Compound & Space group & System & Method & Remark & Result \\
\hline
RuO$_{2}$ & P4$_{2}$/mnm & C$_{\mathrm{i}}$, non-ground-state low-energy site, C with CN 3 (O), host Ru off-site, d = 1.12 Å from nearest ideal Ru site & PBEsol on rescaled r2SCAN geometries & not checked against measurements; run without spin, though r2SCAN would give the crystal moments & relative energy (above r2SCAN's most stable site, which has C next to 4 O; without zero-point energy) -0.02 eV \\
Ta2C & P-3m1 & interstitial O, another low site, O next to 6 Ta and 2 C, 2.17 Å from the nearest ideal Ta site & RPBE on rescaled r2SCAN geometries & not checked against measurements & relative energy (above r2SCAN's most stable site, which has O next to 4 Ta; without zero-point energy) 0.12 eV \\
Ni$_{2}$Si & Pnma & S$_{\mathrm{i}}$, another low-energy site, S coordinated by 5 Ni and 2 Si, 1.54 Å from the closest ideal Si lattice site & r2SCAN meta-GGA & not checked against measurements; the small cell strains the interstitial, raising its energy & relative energy (above r2SCAN's most stable site, which has S next to 4 Ni and 2 Si; without zero-point energy) 0.08 eV \\